the [VO(C6H5O7)(H2O)2]⁻ anion in water (octahedral, doublet, ligand bound by 1 alcohol O and 2 carboxyl O, protonated at carboxyl O; ligand, in any protonation state: citrate) was studied in B3LYP-D4/C-PCM with 12 explicit outer waters, where its mean bond length from V to the ligand's alcohol O equals 1.921 angstrom, its average V–O(carboxyl) bond length equals 2.075 angstrom, its mean distance from vanadium to its oxo oxygen atoms equals 1.626 angstrom, its average V–O distance to the coordinated water molecules equals 2.091 angstrom, its hydrogen-bond number NHB (donor: solute, acceptor: outer waters) equals 4 and its total number of HBs accepted from the outer solvating waters equals 8.